{"compound": "gas-phase ligand exchange between WH(CH₃)₅ and AlH₃ to form WH₂(CH₃)₄ and AlH₂(CH₃)", "method": "transition-state theory with Eckart tunneling on PW6B95-D3(BJ)//ωB97X-D3(BJ)", "remark": "not checked against measurements; in ωB97M-V at 300 °C it's limited by collisions, so only an upper bound; overstated, as the saddle lies below the reactants; the pair may be trapped as a complex", "log₁₀ of the second-order rate constant (cm³ molecule⁻¹ s⁻¹) in the infinite-pressure limit at 100 °C": -9.4, "log₁₀ of the second-order rate constant (cm³ molecule⁻¹ s⁻¹) in the infinite-pressure limit at 200 °C": -9.3, "log₁₀ of the second-order rate constant (cm³ molecule⁻¹ s⁻¹) in the infinite-pressure limit at 300 °C": -9.3, "log₁₀ of the second-order rate constant (cm³ molecule⁻¹ s⁻¹) in the infinite-pressure limit at 400 °C": -9.2}
{"compound": "Si–H bond of SiH₂(GeH₃)–H, a SiGe cluster model, cleaved by HF with H₃O⁺ in water", "system": "3 further explicit waters, etchant at 1 mol/L, its parts already together, direct path with no adduct", "method": "LC-ωPBE-D3(BJ)/SMD//B3LYP-D4", "remark": "this method missed its lab check", "complexation free energy at 25 °C (reactant complex minus separated reactants) [kJ mol⁻¹]": 28.5, "free energy barrier measured from the isolated reactants at 25 °C for forming Si–F and breaking Si–H with 3 H transfers [kJ mol⁻¹]": 99.7, "ΔG of the product complex vs. separated reactants (25 °C) [kJ mol⁻¹]": -40.6}
{"compound": "α-Al2O3", "space_group": "R-3c", "system": "As on O's site", "method": "r²SCAN", "r_min(As–O), charge state q = +4 [Å]": 1.76, "magnitude of the As displacement from its lattice site for defect charge +4 [Å]": 1.15}
{"compound": "amorphous 2:1:1 indium-gallium-zinc oxide", "system": "O atom (neighbours Ga at 1.98 Å (which has 3 O), In at 2.17 Å (5 O), Zn at 2.17 Å (3 O), In at 2.21 Å (6 O); 2.8 Å from the defect) at an O vacancy with one H 3.4 Å away (charge 0; as H on metal; the missing O was bonded to 3 In and 1 Zn; the metals nearest to the vacant site are Ga at 1.7 Å, In at 1.8 Å, In at 2.3 Å, Zn at 2.9 Å and In at 3.6 Å)", "method": "HSE06 on r2SCAN geometries", "remark": "a learned potential made the glass; this form is never the stable one in HSE06", "s contribution to the local spin moment in the PAW sphere [electrons]": 0.009, "p-projected spin density integrated over the atomic PAW sphere [electrons]": 0.056}
{"compound": "Mo3Al", "space_group": "Pm-3n", "system": "Ga migration by the vacancy mechanism, starting from Ga on Mo's site and a vacancy of Mo, whose lowest pair has Ga moved to Al's site", "method": "optB86b-vdW on r2SCAN geometries", "remark": "not checked against measurements; the host rearranges differently round the pair and the lone vacancy", "vacancy–solute binding energy, positive for attraction [eV]": 1.10}
{"compound": "clean GaAs(110) surface", "system": "C atom (bonded to 3 H and N; C-N 1.45 Å; one of 6 alike) of intact adsorbed Sn(NMe2)4, coverage 0.74 per nm²", "method": "r2SCAN+rVV10", "remark": "partly dissociated, with a bond stretched by over 18%", "shortest C–H bond length [Å]": 1.09, "maximum bond distance r_max(C–H) [Å]": 1.10, "height z (z = 0 at the top heavy atom of the adsorbate-free surface) [Å]": 5.0}
{"compound": "Ge vacancy defect near the (001) Ge/HfO₂ interface", "system": "4.7 Å into the Ge from interface 1, the upper (001) face of Ge against HfO2, at a site bonded to 4 Ge", "method": "TASK", "remark": "one site in one model; not converged with the cell's size; the same calculation in HSE06 missed its lab check", "thermodynamic transition level ε(0/-1) relative to the Ge valence band maximum [eV]": 0.38, "thermodynamic transition level ε(-1/-2) relative to the Ge valence band maximum [eV]": 0.19}
{"compound": "amorphous GaZnO_x (Ga/Zn = 1/5)", "system": "Zn atom (bonded to 4 O; 3.23 Å from the defect) at interstitial H (charge +1; as a hydroxyl; nearest metals Zn at 2.5 Å, Zn at 2.5 Å, Zn at 2.6 Å, Zn at 2.8 Å and Zn at 2.9 Å)", "method": "r²SCAN", "remark": "not checked against measurements; a learned potential made the glass; includes a lasting rearrangement of the glass; without the cell's charged background, about 0.2 eV higher per unit of positive charge; with the core hole its sign may differ", "Zn 1s XPS binding energy shift (initial-state approximation) referenced to the mean of all Zn sites in the defect-free film [eV]": 0.01, "Zn 1s binding energy shift without final-state effects, relative to the same atom in the absence of the defect [eV]": -0.06}